First-principles data

Calculations on Ca2Hg (Pnma) (r2SCAN structure, axes b < a < c) with r2SCAN + SOC + Boltzmann transport with a constant relaxation time (remark: the same calculation in r2SCAN missed its lab check on Hall coefficients for a constant mean free path; so anisotropic that a polycrystal's value can lie far from the mean) yield an ordinary R_H at 295 K (H ∥ a, low-field limit, negative if electron-like) of -6.69 ×10⁻¹⁰ m³/C, a low-field Hall coefficient R_0 for H ∥ b at T = 295 K of -26.5 ×10⁻¹⁰ m³/C, a 295 K low-field ordinary Hall coefficient (B along c, electrons negative, holes positive) of -6.40 ×10⁻¹⁰ m³/C and an orientation-averaged normal Hall coefficient at 295 K (low field, negative for n-type conduction) of -13.2 ×10⁻¹⁰ m³/C.

With HSE06 + Boltzmann transport with a constant relaxation time, we obtain for TaOsTe4 (Pmn21) (r2SCAN structure, axes a < b < c) (remark: the same calculation in r2SCAN missed its lab check on Hall coefficients for a constant mean free path; without dispersion, so weakly bound layers or chains may lie too far apart; so anisotropic that a polycrystal's value can lie far from the mean) an ordinary R_H at 295 K (H ∥ a, low-field limit, negative if electron-like) of 47.4 ×10⁻¹⁰ m³/C, a low-field Hall coefficient R_0 for H ∥ b at T = 295 K of 17.0 ×10⁻¹⁰ m³/C, a 295 K low-field ordinary Hall coefficient (B along c, electrons negative, holes positive) of 11.8 ×10⁻¹⁰ m³/C and an orientation-averaged normal Hall coefficient at 295 K (low field, negative for n-type conduction) of 25.4 ×10⁻¹⁰ m³/C.

Calculations on Li2PdIn (F-43m) with PBEsol + Boltzmann transport with electron-phonon scattering (remark: the same calculation in r2SCAN missed its lab check on Hall coefficients for a constant mean free path) yield an ordinary low-field Hall coefficient R_H at 295 K (negative for electrons) of 0.970 ×10⁻¹⁰ m³/C and a phonon-limited Hall mobility μ_H at 295 K of 12 cm²/Vs.

With LAK + Boltzmann transport with a constant mean free path, we obtain for Zr2Cu (C2/m) (r2SCAN structure, axes b < c < a) (remark: the same calculation in r2SCAN missed its lab check; the mean Hall coefficient's sign depends on the scattering that is assumed) an orientation-averaged normal Hall coefficient at 295 K (low field, negative for n-type conduction) of 0.222 ×10⁻¹⁰ m³/C.

Calculations on BaMg4Ge3 (P4/mmm) (r2SCAN structure) with LAK + Boltzmann transport with a constant mean free path (remark: the same calculation in r2SCAN missed its lab check; its Fermi surface is small, so slight doping could change this greatly; the mean Hall coefficient's sign depends on the scattering that is assumed) yield an ordinary R_H at 295 K (H ∥ a, low-field limit, negative if electron-like) of 377 ×10⁻¹⁰ m³/C, a 295 K low-field ordinary Hall coefficient (B along c, electrons negative, holes positive) of -328 ×10⁻¹⁰ m³/C and an orientation-averaged normal Hall coefficient at 295 K (low field, negative for n-type conduction) of 142 ×10⁻¹⁰ m³/C.

With LAK + Boltzmann transport with a constant mean free path, we obtain for La4B2CI5 (C2/m) (r2SCAN structure, axes b < c < a) (remark: the same calculation in r2SCAN missed its lab check; without dispersion, so weakly bound layers or chains may lie too far apart; a component's sign depends on the scattering that is assumed; so anisotropic that a polycrystal's value can lie far from the mean; numerically unsure, as it hardly conducts in one direction) an orientation-averaged normal Hall coefficient at 295 K (low field, negative for n-type conduction) of -245 ×10⁻¹⁰ m³/C.

With r2SCAN + Boltzmann transport with a constant relaxation time, we obtain for CaPdSi (P21/c) (r2SCAN structure, axes b < a < c) (remark: this method missed its lab check on Hall coefficients for a constant mean free path; a component's sign depends on the scattering that is assumed) an orientation-averaged normal Hall coefficient at 295 K (low field, negative for n-type conduction) of 6.84 ×10⁻¹⁰ m³/C.

With HSE06 + Boltzmann transport with a constant mean free path, we obtain for BaTaSe3 (P63/mmc) (r2SCAN structure) (remark: the same calculation in r2SCAN missed its lab check; without dispersion, so weakly bound layers or chains may lie too far apart; so anisotropic that a polycrystal's value can lie far from the mean) an ordinary R_H at 295 K (H ∥ a, low-field limit, negative if electron-like) of -10.2 ×10⁻¹⁰ m³/C, a 295 K low-field ordinary Hall coefficient (B along c, electrons negative, holes positive) of -104 ×10⁻¹⁰ m³/C and an orientation-averaged normal Hall coefficient at 295 K (low field, negative for n-type conduction) of -41.4 ×10⁻¹⁰ m³/C.

Calculations on LuNiBC (P4/nmm) (r2SCAN structure) with LAK + Boltzmann transport with a constant mean free path (remark: the same calculation in r2SCAN missed its lab check; a component's sign depends on the scattering that is assumed) yield an ordinary R_H at 295 K (H ∥ a, low-field limit, negative if electron-like) of -7.49 ×10⁻¹⁰ m³/C, a 295 K low-field ordinary Hall coefficient (B along c, electrons negative, holes positive) of 2.45 ×10⁻¹⁰ m³/C and an orientation-averaged normal Hall coefficient at 295 K (low field, negative for n-type conduction) of -4.18 ×10⁻¹⁰ m³/C.

With RPBE + Boltzmann transport with electron-phonon scattering, we obtain for BaCu2Ga (R-3m) (remark: the same calculation in r2SCAN missed its lab check on Hall coefficients for a constant mean free path; so anisotropic that a polycrystal's value can lie far from the mean) an ordinary R_H at 295 K (H ∥ a, low-field limit, negative if electron-like) of 1.79 ×10⁻¹⁰ m³/C, a 295 K low-field ordinary Hall coefficient (B along c, electrons negative, holes positive) of 0.933 ×10⁻¹⁰ m³/C, an orientation-averaged normal Hall coefficient at 295 K (low field, negative for n-type conduction) of 1.51 ×10⁻¹⁰ m³/C and a Hall mobility μ_H limited by electron-phonon scattering (T = 295 K, from orientationally averaged quantities) of 5.5 cm²/Vs.

With LAK + Boltzmann transport with a constant relaxation time, we obtain for Li2AuIn (F-43m) (r2SCAN structure) (remark: the same calculation in r2SCAN missed its lab check on Hall coefficients for a constant mean free path) an ordinary low-field Hall coefficient R_H at 295 K (negative for electrons) of 1.20 ×10⁻¹⁰ m³/C.

Calculations on MoAl12 (Im-3) (r2SCAN structure) with PBEsol + Boltzmann transport with a constant mean free path (remark: the same calculation in r2SCAN missed its lab check) yield an ordinary low-field Hall coefficient R_H at 295 K (negative for electrons) of -4.88 ×10⁻¹⁰ m³/C.

Calculations on CaPb3 (Pm-3m) (r2SCAN structure) with r2SCAN + Boltzmann transport with a constant mean free path (remark: this method missed its lab check; the lattice has imaginary phonons at 295 K in one or more functionals) yield an ordinary low-field Hall coefficient R_H at 295 K (negative for electrons) of -23.9 ×10⁻¹⁰ m³/C.

Calculations on Na2Au (I4/mcm) (r2SCAN structure) with PBEsol + Boltzmann transport with a constant mean free path (remark: the same calculation in r2SCAN missed its lab check; a component's sign depends on the scattering that is assumed; so anisotropic that a polycrystal's value can lie far from the mean) yield an ordinary R_H at 295 K (H ∥ a, low-field limit, negative if electron-like) of -1.99 ×10⁻¹⁰ m³/C, a 295 K low-field ordinary Hall coefficient (B along c, electrons negative, holes positive) of -0.309 ×10⁻¹⁰ m³/C and an orientation-averaged normal Hall coefficient at 295 K (low field, negative for n-type conduction) of -1.43 ×10⁻¹⁰ m³/C.

With PBEsol + Boltzmann transport with a constant relaxation time, we obtain for ZrHg3 (Pm-3m) (r2SCAN structure) (remark: the same calculation in r2SCAN missed its lab check on Hall coefficients for a constant mean free path; the lattice has imaginary phonons at 295 K in one or more functionals; the mean Hall coefficient's sign depends on the scattering that is assumed) an ordinary low-field Hall coefficient R_H at 295 K (negative for electrons) of -2.46 ×10⁻¹⁰ m³/C.

With PBEsol + Boltzmann transport with a constant mean free path, we obtain for D024 ZrPt3 (P63/mmc) (r2SCAN structure) (remark: the same calculation in r2SCAN missed its lab check; a component's sign depends on the scattering that is assumed; so anisotropic that a polycrystal's value can lie far from the mean) an ordinary R_H at 295 K (H ∥ a, low-field limit, negative if electron-like) of -10.5 ×10⁻¹⁰ m³/C, a 295 K low-field ordinary Hall coefficient (B along c, electrons negative, holes positive) of 36.0 ×10⁻¹⁰ m³/C and an orientation-averaged normal Hall coefficient at 295 K (low field, negative for n-type conduction) of 5.00 ×10⁻¹⁰ m³/C.

Calculations on LaOs2B2 (Fddd) (r2SCAN structure, axes a < b < c) with r2SCAN + SOC + Boltzmann transport with a constant relaxation time (remark: the same calculation in r2SCAN missed its lab check on Hall coefficients for a constant mean free path; the mean Hall coefficient's sign depends on the scattering that is assumed; so anisotropic that a polycrystal's value can lie far from the mean) yield an ordinary R_H at 295 K (H ∥ a, low-field limit, negative if electron-like) of -4.45 ×10⁻¹⁰ m³/C, a low-field Hall coefficient R_0 for H ∥ b at T = 295 K of -3.03 ×10⁻¹⁰ m³/C, a 295 K low-field ordinary Hall coefficient (B along c, electrons negative, holes positive) of 0.947 ×10⁻¹⁰ m³/C and an orientation-averaged normal Hall coefficient at 295 K (low field, negative for n-type conduction) of -2.18 ×10⁻¹⁰ m³/C.

With r2SCAN + Boltzmann transport with a constant mean free path, we obtain for Sc3Cu4Ge4 (Immm) (r2SCAN structure, axes a < b < c) (remark: this method missed its lab check; a component's sign depends on the scattering that is assumed; so anisotropic that a polycrystal's value can lie far from the mean) an ordinary R_H at 295 K (H ∥ a, low-field limit, negative if electron-like) of 7.73 ×10⁻¹⁰ m³/C, a low-field Hall coefficient R_0 for H ∥ b at T = 295 K of 5.35 ×10⁻¹⁰ m³/C, a 295 K low-field ordinary Hall coefficient (B along c, electrons negative, holes positive) of 11.7 ×10⁻¹⁰ m³/C and an orientation-averaged normal Hall coefficient at 295 K (low field, negative for n-type conduction) of 8.26 ×10⁻¹⁰ m³/C.

With r2SCAN + Boltzmann transport with a constant relaxation time, we obtain for φ-AgIn2 (I4/mcm) (r2SCAN structure) (remark: this method missed its lab check on Hall coefficients for a constant mean free path; the mean Hall coefficient's sign depends on the scattering that is assumed) an ordinary R_H at 295 K (H ∥ a, low-field limit, negative if electron-like) of -0.456 ×10⁻¹⁰ m³/C, a 295 K low-field ordinary Hall coefficient (B along c, electrons negative, holes positive) of -1.11 ×10⁻¹⁰ m³/C and an orientation-averaged normal Hall coefficient at 295 K (low field, negative for n-type conduction) of -0.673 ×10⁻¹⁰ m³/C.

With r2SCAN + Boltzmann transport with a constant mean free path, we obtain for Pd3Bi2S2 (C2/m) (r2SCAN structure, axes c < b < a) (remark: this method missed its lab check; the bands' parts of the mean Hall coefficient nearly cancel, so unequal scattering could change even its sign; so anisotropic that a polycrystal's value can lie far from the mean) an orientation-averaged normal Hall coefficient at 295 K (low field, negative for n-type conduction) of 1.36 ×10⁻¹⁰ m³/C.

With r2SCAN + Boltzmann transport with a constant relaxation time, we obtain for Cu3P (P-3m1) (r2SCAN structure) (remark: this method missed its lab check on Hall coefficients for a constant mean free path; the lattice has imaginary phonons at 295 K in one or more functionals; a component's sign depends on the scattering that is assumed) an ordinary R_H at 295 K (H ∥ a, low-field limit, negative if electron-like) of -0.531 ×10⁻¹⁰ m³/C, a 295 K low-field ordinary Hall coefficient (B along c, electrons negative, holes positive) of 1.37 ×10⁻¹⁰ m³/C and an orientation-averaged normal Hall coefficient at 295 K (low field, negative for n-type conduction) of 0.101 ×10⁻¹⁰ m³/C.

Calculations on Ca3Ag8 (Im-3m) (r2SCAN structure) with PBEsol + Boltzmann transport with a constant relaxation time (remark: the same calculation in r2SCAN missed its lab check on Hall coefficients for a constant mean free path) yield an ordinary low-field Hall coefficient R_H at 295 K (negative for electrons) of -4.57 ×10⁻¹⁰ m³/C.

Calculations on LuNi2Ge2 (I4/mmm) (r2SCAN structure) with r2SCAN + Boltzmann transport with a constant relaxation time (remark: this method missed its lab check on Hall coefficients for a constant mean free path; the mean Hall coefficient's sign depends on the scattering that is assumed) yield an ordinary R_H at 295 K (H ∥ a, low-field limit, negative if electron-like) of 1.70 ×10⁻¹⁰ m³/C, a 295 K low-field ordinary Hall coefficient (B along c, electrons negative, holes positive) of -1.18 ×10⁻¹⁰ m³/C and an orientation-averaged normal Hall coefficient at 295 K (low field, negative for n-type conduction) of 0.736 ×10⁻¹⁰ m³/C.

Calculations on SrAl2H2 (P-3m1) (r2SCAN structure) with PBEsol + Boltzmann transport with a constant relaxation time (remark: the same calculation in r2SCAN missed its lab check on Hall coefficients for a constant mean free path; the mean Hall coefficient's sign depends on the scattering that is assumed) yield an ordinary R_H at 295 K (H ∥ a, low-field limit, negative if electron-like) of -43.2 ×10⁻¹⁰ m³/C, a 295 K low-field ordinary Hall coefficient (B along c, electrons negative, holes positive) of 59.3 ×10⁻¹⁰ m³/C and an orientation-averaged normal Hall coefficient at 295 K (low field, negative for n-type conduction) of -8.99 ×10⁻¹⁰ m³/C.

Calculations on Mg2TiIr5B2 (P4/mbm) (r2SCAN structure) with r2SCAN + Boltzmann transport with a constant mean free path (remark: this method missed its lab check; the mean Hall coefficient's sign depends on the scattering that is assumed; so anisotropic that a polycrystal's value can lie far from the mean) yield an ordinary R_H at 295 K (H ∥ a, low-field limit, negative if electron-like) of 5.88 ×10⁻¹⁰ m³/C, a 295 K low-field ordinary Hall coefficient (B along c, electrons negative, holes positive) of -5.99 ×10⁻¹⁰ m³/C and an orientation-averaged normal Hall coefficient at 295 K (low field, negative for n-type conduction) of 1.93 ×10⁻¹⁰ m³/C.

With LAK + Boltzmann transport with a constant mean free path, we obtain for RhSi (Pnma) (r2SCAN structure, axes b < a < c) (remark: the same calculation in r2SCAN missed its lab check; the mean Hall coefficient's sign depends on the scattering that is assumed; so anisotropic that a polycrystal's value can lie far from the mean) an ordinary R_H at 295 K (H ∥ a, low-field limit, negative if electron-like) of 1.43 ×10⁻¹⁰ m³/C, a low-field Hall coefficient R_0 for H ∥ b at T = 295 K of 1.72 ×10⁻¹⁰ m³/C, a 295 K low-field ordinary Hall coefficient (B along c, electrons negative, holes positive) of -4.90 ×10⁻¹⁰ m³/C and an orientation-averaged normal Hall coefficient at 295 K (low field, negative for n-type conduction) of -0.584 ×10⁻¹⁰ m³/C.

Calculations on sodium (Im-3m) with RPBE + Boltzmann transport with electron-phonon scattering (remark: the same calculation in r2SCAN missed its lab check on Hall coefficients for a constant mean free path) yield an ordinary low-field Hall coefficient R_H at 295 K (negative for electrons) of -2.47 ×10⁻¹⁰ m³/C and a phonon-limited Hall mobility μ_H at 295 K of 56 cm²/Vs.

With HSE06 + Boltzmann transport with a constant mean free path, we obtain for La5Ru2 (C2/c) (r2SCAN structure, axes b < c < a) (remark: the same calculation in r2SCAN missed its lab check) an orientation-averaged normal Hall coefficient at 295 K (low field, negative for n-type conduction) of -1.95 ×10⁻¹⁰ m³/C.

With LAK + Boltzmann transport with a constant relaxation time, we obtain for Sc2RuIn (P4/mmm) (r2SCAN structure) (remark: the same calculation in r2SCAN missed its lab check on Hall coefficients for a constant mean free path) an ordinary R_H at 295 K (H ∥ a, low-field limit, negative if electron-like) of 2.59 ×10⁻¹⁰ m³/C, a 295 K low-field ordinary Hall coefficient (B along c, electrons negative, holes positive) of 6.53 ×10⁻¹⁰ m³/C and an orientation-averaged normal Hall coefficient at 295 K (low field, negative for n-type conduction) of 3.90 ×10⁻¹⁰ m³/C.

With HSE06 + Boltzmann transport with a constant relaxation time, we obtain for MoNiP8 (P-31c) (r2SCAN structure) (remark: the same calculation in r2SCAN missed its lab check on Hall coefficients for a constant mean free path; its Fermi surface is small, so slight doping could change this greatly; this method found a gap on its coarse mesh, which may be false; the mean Hall coefficient's sign depends on the scattering that is assumed) an ordinary R_H at 295 K (H ∥ a, low-field limit, negative if electron-like) of -11.7 ×10⁻¹⁰ m³/C, a 295 K low-field ordinary Hall coefficient (B along c, electrons negative, holes positive) of 85.0 ×10⁻¹⁰ m³/C and an orientation-averaged normal Hall coefficient at 295 K (low field, negative for n-type conduction) of 20.5 ×10⁻¹⁰ m³/C.

Calculations on ZrCoP (Pnma) (r2SCAN structure, axes b < a < c) with r2SCAN + Boltzmann transport with a constant relaxation time (remark: this method missed its lab check on Hall coefficients for a constant mean free path) yield an ordinary R_H at 295 K (H ∥ a, low-field limit, negative if electron-like) of -169 ×10⁻¹⁰ m³/C, a low-field Hall coefficient R_0 for H ∥ b at T = 295 K of 10.7 ×10⁻¹⁰ m³/C, a 295 K low-field ordinary Hall coefficient (B along c, electrons negative, holes positive) of 107 ×10⁻¹⁰ m³/C and an orientation-averaged normal Hall coefficient at 295 K (low field, negative for n-type conduction) of -17.3 ×10⁻¹⁰ m³/C.

With PBEsol + Boltzmann transport with a constant relaxation time, we obtain for MoGe2 (Pnma) (r2SCAN structure, axes b < a < c) (remark: the same calculation in r2SCAN missed its lab check on Hall coefficients for a constant mean free path; a component's sign depends on the scattering that is assumed) an ordinary R_H at 295 K (H ∥ a, low-field limit, negative if electron-like) of -2.73 ×10⁻¹⁰ m³/C, a low-field Hall coefficient R_0 for H ∥ b at T = 295 K of -62.8 ×10⁻¹⁰ m³/C, a 295 K low-field ordinary Hall coefficient (B along c, electrons negative, holes positive) of -38.4 ×10⁻¹⁰ m³/C and an orientation-averaged normal Hall coefficient at 295 K (low field, negative for n-type conduction) of -34.7 ×10⁻¹⁰ m³/C.